rev-vdW-DF2 predicts that H₂ on clean CoSi₂(111) with a Si-Co-Si trilayer termination (undissociated, 0.91 molecules/nm²) (remark: not checked against measurements; at best metastable, as a reacted form is lower in r2SCAN+rVV10) has a binding energy to the surface (negative if bound) of -0.05 eV.